Computed values

rutile germanium(IV) oxide, zirconium atom occupying a germanium lattice site by DD-RSH-CAM (remark: less sure for a partly filled d or f shell; the host's gap may be too wide) => transition level ε(+/0) measured from the VBM 0.90 eV, transition level ε(+/0) measured down from the CBM 4.34 eV
wurtzite AlN with silicon substituted on 6.25% of cation sites and a compensating cation-vacancy concentration of 2.08% of cation sites, (0001) layer biaxially strained by 0%, one Al₄₄Si₃N₄₈ quasirandom cell, no configurational averaging by r2SCAN+rVV10 => mass density ρ 3.265 g/cm^3, effective frequency of polar phonons polarised perpendicular to c 670 cm^-1, effective polar phonon frequency along the c axis 616 cm^-1